Relaxed structures from a DFT study of C2H4 adsorbed on amorphous HfO2 with 6.7 F per nm²

They can include metastable forms and reference structures, such as a clean host or a free molecule. Learned potentials proposed many of the starting structures, and made any amorphous part.

A slab (C2F8H10Hf28O55), relaxed in r2SCAN+rVV10 with the first 49 atoms held:
103
Lattice="11.0452 0 0 -0.3012 10.8186 0 0 0 34" pbc="T T F"
H 3.936 6.808 5
O 4.146 7.473 5.655
H 0.503 1.544 6.021
H 2.618 3.776 6.006
O 1.034 0.885 6.479
O 1.971 3.436 6.627
H 6.892 8.544 6.691
O 1.544 9.102 6.869
O 9.528 8.735 7.066
Hf 3.057 7.979 7.209
H 4.377 10.627 7.22
O 2.018 6.307 7.3
O 4.565 9.685 7.311
O 6.901 8.257 7.61
Hf -0.088 9.996 7.559
O 10.165 4.413 7.75
Hf 2.333 1.742 7.914
O 4.261 1.958 7.916
Hf 1.026 4.792 7.981
H 6.879 6.044 7.958
O 9.872 0.572 8.287
O 6.962 5.309 8.578
O 7.571 2.533 8.751
Hf 8.725 8.243 8.782
O 1.72 0.124 8.932
Hf 5.617 9.168 9.042
O 1.548 3.061 9.13
Hf 8.717 4.309 9.109
O 3.958 7.954 9.117
Hf 5.618 2.347 9.356
O 9.403 6.454 9.389
O 10.53 9.066 9.431
O 5.564 0.263 9.567
Hf 8.797 1.012 9.78
O 7.66 9.826 9.836
O 0.983 5.385 9.872
O 5.046 4.194 9.951
O 6.887 7.56 9.973
O 9.74 2.813 10.215
Hf 6.206 5.764 10.69
O 1.466 8.172 10.661
Hf 0.733 10.249 10.7
Hf -0.152 6.857 10.828
Hf 0.517 3.438 10.92
O 7.726 4.499 10.956
O 4.279 2.079 11.061
O 6.846 1.814 11.203
Hf 3.387 7.977 11.179
O 5.192 9.052 11.168
O 9.953 0.184 11.264
O 0.983 1.501 11.348
O 4.184 6.148 11.361
O 10.293 5.047 11.61
O 2.787 10.204 11.587
Hf 5.149 0.31 11.658
Hf 7.389 8.71 11.733
Hf 4.031 3.963 11.803
O 9.414 8.122 11.804
O 2.046 4.111 12.18
O 6.865 6.839 12.388
O 6.688 10.447 12.512
Hf 7.378 3.162 12.628
O 5.769 4.378 12.656
O 0.429 9.905 12.723
O 0.401 6.861 12.928
Hf 10.745 1.077 12.991
O -0.043 3.159 13.242
O 2.967 8.105 13.233
O 8.814 1.792 13.323
O 3.779 2.755 13.539
O 4.456 0.149 13.585
Hf 10.288 5.133 13.592
O 8.299 4.743 13.76
Hf 10.14 8.619 13.755
Hf 2.231 10.124 13.755
O 7.899 8.681 13.894
O 1.535 1.208 14.026
O 6.436 1.853 14.11
Hf 1.904 3.329 14.12
Hf 7.852 0.183 14.179
Hf 7.507 6.623 14.242
O 9.568 10.521 14.345
O 3.296 5.231 14.351
Hf 1.889 6.872 14.396
O 9.494 6.829 14.617
F 5.481 7.189 14.712
O 0.836 5.037 14.844
Hf 4.604 1.668 14.937
O 0.95 8.629 14.863
F 3.285 0.022 15.622
F 5.238 3.674 15.582
Hf 4.628 5.594 15.734
F 2.863 2.721 15.877
F 6.78 5.679 15.947
F 6.617 10.698 15.873
F 3.164 7.111 16.053
H 6.567 1.9 17.423
H 4.857 10.703 17.495
F 4.256 5.267 17.573
C 4.756 0.862 17.731
C 5.517 1.957 17.689
H 3.713 0.912 18.017
H 5.122 2.931 17.952

A slab (C2F8H10Hf28O55), relaxed in r2SCAN+rVV10 with the first 49 atoms held:
103
Lattice="11.0452 0 0 -0.3012 10.8186 0 0 0 34" pbc="T T F"
H 3.936 6.808 5
O 4.146 7.473 5.655
H 0.503 1.544 6.021
H 2.618 3.776 6.006
O 1.034 0.885 6.479
O 1.971 3.436 6.627
H 6.892 8.544 6.691
O 1.544 9.102 6.869
O 9.528 8.735 7.066
Hf 3.057 7.979 7.209
H 4.377 10.627 7.22
O 2.018 6.307 7.3
O 4.565 9.685 7.311
O 6.901 8.257 7.61
Hf -0.088 9.996 7.559
O 10.165 4.413 7.75
Hf 2.333 1.742 7.914
O 4.261 1.958 7.916
Hf 1.026 4.792 7.981
H 6.879 6.044 7.958
O 9.872 0.572 8.287
O 6.962 5.309 8.578
O 7.571 2.533 8.751
Hf 8.725 8.243 8.782
O 1.72 0.124 8.932
Hf 5.617 9.168 9.042
O 1.548 3.061 9.13
Hf 8.717 4.309 9.109
O 3.958 7.954 9.117
Hf 5.618 2.347 9.356
O 9.403 6.454 9.389
O 10.53 9.066 9.431
O 5.564 0.263 9.567
Hf 8.797 1.012 9.78
O 7.66 9.826 9.836
O 0.983 5.385 9.872
O 5.046 4.194 9.951
O 6.887 7.56 9.973
O 9.74 2.813 10.215
Hf 6.206 5.764 10.69
O 1.466 8.172 10.661
Hf 0.733 10.249 10.7
Hf -0.152 6.857 10.828
Hf 0.517 3.438 10.92
O 7.726 4.499 10.956
O 4.279 2.079 11.061
O 6.846 1.814 11.203
Hf 3.387 7.977 11.179
O 5.192 9.052 11.168
O 9.953 0.184 11.264
O 0.983 1.501 11.348
O 4.184 6.148 11.361
O 10.293 5.047 11.61
O 2.787 10.204 11.587
Hf 5.149 0.309 11.658
Hf 7.389 8.71 11.733
Hf 4.031 3.963 11.803
O 9.414 8.122 11.804
O 2.046 4.111 12.181
O 6.865 6.839 12.388
O 6.688 10.447 12.512
Hf 7.378 3.162 12.628
O 5.769 4.378 12.656
O 0.429 9.905 12.723
O 0.401 6.861 12.928
Hf 10.745 1.077 12.991
O -0.043 3.159 13.242
O 2.967 8.106 13.233
O 8.814 1.792 13.323
O 3.779 2.755 13.539
O 4.456 0.149 13.585
Hf 10.288 5.133 13.592
O 8.299 4.744 13.76
Hf 10.14 8.619 13.755
Hf 2.231 10.124 13.755
O 7.899 8.681 13.894
O 1.535 1.207 14.026
O 6.436 1.853 14.11
Hf 1.904 3.329 14.12
Hf 7.852 0.182 14.179
Hf 7.507 6.623 14.242
O 9.568 10.521 14.346
O 3.297 5.231 14.351
Hf 1.89 6.872 14.396
O 9.495 6.829 14.617
F 5.481 7.189 14.712
O 0.836 5.037 14.845
Hf 4.604 1.667 14.937
O 0.951 8.629 14.863
F 3.285 0.023 15.623
F 5.238 3.674 15.582
Hf 4.628 5.594 15.734
F 2.863 2.722 15.877
F 6.78 5.679 15.947
F 6.614 10.695 15.871
F 3.163 7.111 16.053
H 6.58 1.89 17.413
H 4.853 10.705 17.495
F 4.258 5.268 17.573
C 4.761 0.868 17.731
C 5.531 1.956 17.685
H 5.146 2.934 17.949
H 3.72 0.926 18.023

A slab (C2F8H10Hf28O55), relaxed in r2SCAN+rVV10 with the first 49 atoms held:
103
Lattice="11.0452 0 0 -0.3012 10.8186 0 0 0 34" pbc="T T F"
H 3.936 6.808 5
O 4.146 7.473 5.655
H 0.503 1.544 6.021
H 2.618 3.776 6.006
O 1.034 0.885 6.479
O 1.971 3.436 6.627
H 6.892 8.544 6.691
O 1.544 9.102 6.869
O 9.528 8.735 7.066
Hf 3.057 7.979 7.209
H 4.377 10.627 7.22
O 2.018 6.307 7.3
O 4.565 9.685 7.311
O 6.901 8.257 7.61
Hf -0.088 9.996 7.559
O 10.165 4.413 7.75
Hf 2.333 1.742 7.914
O 4.261 1.958 7.916
Hf 1.026 4.792 7.981
H 6.879 6.044 7.958
O 9.872 0.572 8.287
O 6.962 5.309 8.578
O 7.571 2.533 8.751
Hf 8.725 8.243 8.782
O 1.72 0.124 8.932
Hf 5.617 9.168 9.042
O 1.548 3.061 9.13
Hf 8.717 4.309 9.109
O 3.958 7.954 9.117
Hf 5.618 2.347 9.356
O 9.403 6.454 9.389
O 10.53 9.066 9.431
O 5.564 0.263 9.567
Hf 8.797 1.012 9.78
O 7.66 9.826 9.836
O 0.983 5.385 9.872
O 5.046 4.194 9.951
O 6.887 7.56 9.973
O 9.74 2.813 10.215
Hf 6.206 5.764 10.69
O 1.466 8.172 10.661
Hf 0.733 10.249 10.7
Hf -0.152 6.857 10.828
Hf 0.517 3.438 10.92
O 7.726 4.499 10.956
O 4.279 2.079 11.061
O 6.846 1.814 11.203
Hf 3.387 7.977 11.179
O 5.192 9.052 11.168
O 9.955 0.183 11.255
O 0.98 1.498 11.356
O 4.181 6.145 11.361
O 10.296 5.04 11.609
O 2.764 10.184 11.578
Hf 5.176 0.324 11.653
Hf 4.035 3.958 11.815
O 9.399 8.118 11.822
Hf 7.382 8.714 11.762
O 2.047 4.098 12.19
O 6.86 6.837 12.39
Hf 7.388 3.188 12.601
O 6.698 10.457 12.571
O 5.775 4.406 12.656
O 0.408 9.887 12.729
O 0.404 6.849 12.933
Hf 10.731 1.055 12.988
O 2.973 8.084 13.238
O 8.795 1.779 13.306
O -0.047 3.138 13.257
O 4.415 0.139 13.531
O 3.797 2.735 13.539
Hf 10.305 5.126 13.594
Hf 2.218 10.102 13.746
O 8.32 4.72 13.758
Hf 10.115 8.601 13.77
O 7.865 8.635 13.942
O 1.524 1.173 14.033
O 6.412 1.939 13.999
Hf 1.919 3.294 14.125
Hf 7.788 0.293 14.243
Hf 7.491 6.589 14.244
O 9.505 10.506 14.325
O 3.314 5.156 14.387
Hf 1.907 6.851 14.408
O 9.489 6.802 14.626
O 0.851 5.015 14.848
F 5.481 7.105 14.782
Hf 4.621 1.589 14.919
O 0.947 8.6 14.868
F 3.03 10.816 15.633
F 6.241 0.149 15.665
F 5.216 3.496 15.818
Hf 4.637 5.481 15.785
F 2.87 2.621 15.868
H 9.519 2.607 15.934
F 6.782 5.528 15.913
F 3.178 7.045 16.055
C 8.675 2.118 16.41
H 7.743 2.674 16.424
H 9.76 0.4 16.977
C 8.808 0.919 16.978
H 7.978 0.441 17.485
F 4.239 5.282 17.627

A slab (C2F8H10Hf28O55), relaxed in r2SCAN+rVV10 with the first 49 atoms held:
103
Lattice="11.0452 0 0 -0.3012 10.8186 0 0 0 34" pbc="T T F"
H 3.936 6.808 5
O 4.146 7.473 5.655
H 0.503 1.544 6.021
H 2.618 3.776 6.006
O 1.034 0.885 6.479
O 1.971 3.436 6.627
H 6.892 8.544 6.691
O 1.544 9.102 6.869
O 9.528 8.735 7.066
Hf 3.057 7.979 7.209
H 4.377 10.627 7.22
O 2.018 6.307 7.3
O 4.565 9.685 7.311
O 6.901 8.257 7.61
Hf -0.088 9.996 7.559
O 10.165 4.413 7.75
Hf 2.333 1.742 7.914
O 4.261 1.958 7.916
Hf 1.026 4.792 7.981
H 6.879 6.044 7.958
O 9.872 0.572 8.287
O 6.962 5.309 8.578
O 7.571 2.533 8.751
Hf 8.725 8.243 8.782
O 1.72 0.124 8.932
Hf 5.617 9.168 9.042
O 1.548 3.061 9.13
Hf 8.717 4.309 9.109
O 3.958 7.954 9.117
Hf 5.618 2.347 9.356
O 9.403 6.454 9.389
O 10.53 9.066 9.431
O 5.564 0.263 9.567
Hf 8.797 1.012 9.78
O 7.66 9.826 9.836
O 0.983 5.385 9.872
O 5.046 4.194 9.951
O 6.887 7.56 9.973
O 9.74 2.813 10.215
Hf 6.206 5.764 10.69
O 1.466 8.172 10.661
Hf 0.733 10.249 10.7
Hf -0.152 6.857 10.828
Hf 0.517 3.438 10.92
O 7.726 4.499 10.956
O 4.279 2.079 11.061
O 6.846 1.814 11.203
Hf 3.387 7.977 11.179
O 5.192 9.052 11.168
O 9.956 0.183 11.262
O 0.986 1.502 11.347
O 4.187 6.147 11.363
O 10.292 5.049 11.61
O 2.79 10.203 11.587
Hf 5.143 0.305 11.659
Hf 7.387 8.711 11.733
Hf 4.033 3.963 11.801
O 9.415 8.121 11.799
O 2.049 4.12 12.171
O 6.86 6.839 12.389
O 6.68 10.444 12.515
Hf 7.378 3.158 12.631
O 5.769 4.371 12.666
O 0.434 9.904 12.721
O 0.399 6.867 12.929
Hf 10.746 1.077 12.987
O -0.044 3.161 13.233
O 2.97 8.107 13.232
O 8.815 1.796 13.321
O 3.779 2.768 13.546
O 4.448 0.158 13.589
Hf 10.285 5.138 13.59
Hf 10.141 8.616 13.749
O 8.297 4.745 13.756
Hf 2.23 10.13 13.763
O 7.907 8.678 13.882
O 1.538 1.206 14.022
Hf 1.894 3.338 14.107
Hf 7.861 0.177 14.18
O 6.438 1.839 14.153
Hf 7.504 6.624 14.241
O 9.576 10.52 14.336
O 3.302 5.236 14.356
Hf 1.894 6.877 14.396
O 9.492 6.829 14.618
F 5.484 7.189 14.728
O 0.835 5.042 14.838
Hf 4.587 1.678 14.947
O 0.956 8.634 14.864
F 3.302 0.045 15.647
F 5.207 3.649 15.669
Hf 4.625 5.591 15.746
F 2.8 2.754 15.866
F 6.773 5.653 15.935
F 6.747 10.598 15.898
F 3.164 7.12 16.049
H 5.411 0.17 17.488
H 6.325 1.775 17.494
C 5.382 1.247 17.595
F 4.221 5.299 17.586
C 4.261 1.888 17.931
H 3.328 1.351 18.061
H 4.232 2.962 18.074
